Calculated properties

pristine Mo(110), reaction [O]* + Mo(CO)6 → [O]Mo(CO)5* + CO at a full inhibitor layer of butanoic acid (bound by nPrCOOH → C4H7O* + O* + ½ H2; 3.9 per nm²), surface cell area 1.54 nm² | optB88-vdW//r²SCAN+rVV10 (remark: not checked against measurements; the separated products may be too high) | reaction energy including product desorption, relative to the separated reactants 0.84 eV
CNH$_2$* → CNH* + H* on the Si-terminated tetragonal WSi$_2$(112) surface | RPBE//rev-vdW-DF2 (remark: not checked against measurements; the surface itself rearranges) | energy change of the surface reaction, each species adsorbed on its own -0.09 eV
methylated a-SiO$_2$ slab modeling SiOCH, bearing 2.8 Si-CH$_3$ groups and 1.4 OH groups per nm², reaction EtOH → OEt* + H* (by O-H scission, opening one of the surface's Si-O bonds; EtOH = ethanol), surface cell area 1.45 nm² | optB88-vdW//r²SCAN+rVV10 (remark: not checked against measurements; one patch of a glass that a learned potential made; the slab may have a lower form) | E(adsorbed products) − E(separated reactants) -0.80 eV
pristine Cu(111), reaction [CH3S]* + Ru(tmm)(CO)3 → [CH3S]Ru(tmm)(CO)2* + CO (Ru(tmm)(CO)3 = tricarbonyl(trimethylenemethane)ruthenium) at a full inhibitor layer of methanethiol (bound by MeSH → CH3S* + ½ H2; 6.1 per nm²), surface cell area 1.48 nm² | optB88-vdW//r²SCAN+rVV10 (remark: not checked against measurements) | E(adsorbed products) − E(separated reactants) 0.76 eV | reaction energy including product desorption, relative to the separated reactants 0.81 eV
CCHCHCCHC* → CCHCHC* + CHC* on Ni(111) | rev-vdW-DF2 (remark: not checked against measurements) | energy change of the surface reaction, each species adsorbed on its own 0.17 eV
dissociation of adsorbed Ti(NH$_3$)F$_2$ into adsorbed Ti(NH$_3$)F and F on the N/Ti-terminated TiN(100) surface | optB88-vdW//rev-vdW-DF2 (remark: this method puts whole depositions too far uphill) | energy change of the surface reaction, each species adsorbed on its own 1.33 eV
reaction IrCl(CO)3* + Si* → Ir(CO)3* + SiCl* on Si-terminated IrSi(011) (axes b < a < c) | rev-vdW-DF2 (remark: this method puts whole depositions too far uphill) | energy change of the surface reaction, each species adsorbed on its own -0.69 eV
Ru(0001) surface reaction H* + AlCl* → HCl* + Al* | RPBE//rev-vdW-DF2 (remark: this method puts whole depositions too far uphill) | energy change of the surface reaction, each species adsorbed on its own 2.38 eV
β-Si$_3$N$_4$(0001) surface terminated with 6.0 OH nm⁻² and 6.0 NH nm⁻², reaction O-H* + Hf(NMe2)4 → O-Hf(NMe2)3* + HNMe2 (Hf(NMe2)4 = tetrakis(dimethylamido)hafnium) at a full inhibitor layer of bis(dimethylamino)dimethylsilane (bound by SiMe2(NMe2)2 + H* → SiC4H12N* + C2H7N; 2.0 per nm²), less one molecule per cell,, surface cell area 1.50 nm² | optB88-vdW//r²SCAN+rVV10 (remark: not checked against measurements; the separated products may be too high; the slab has a lower form) | reaction energy including product desorption, relative to the separated reactants -1.85 eV
hydroxylated (0001) surface of wurtzite-type ZnO, bearing 5.6 bridging OH groups per square nanometre, reaction O-H* + O-ZnEt* → (O)2Zn* + C2H6 (later ligand exchange; following O-H* + ZnEt2 → O-ZnEt* + C2H6; the grafted Zn is bonded to one O and one OH of the surface), 1.08 nm² supercell | r²SCAN+rVV10 (remark: not checked against measurements; may be largely strain; the polar slab has an unscreened field) | energy change of reaction, final state = separated products 0.98 eV | reaction energy to the adsorbed products, before desorption 0.69 eV | desorption energy of the volatile product 0.30 eV
TiCl$_4$* + SiH$_3$* -> TiCl$_3$* + SiH$_3$Cl* on Si-terminated C54-TiSi$_2$ (111) | RPBE//rev-vdW-DF2 (remark: this method puts whole depositions too far uphill; a pose with a barely broken bond is lower) | energy change of the surface reaction, each species adsorbed on its own -0.29 eV
reaction Mo(CH3NCH2)(N(CH3)2)* → Mo(N(CH3)2)* + CH3NCH2* on Si-terminated Mo3Si(110) | r²SCAN+rVV10//rev-vdW-DF2 (remark: this method puts whole depositions too far uphill) | energy change of the surface reaction, each species adsorbed on its own 0.63 eV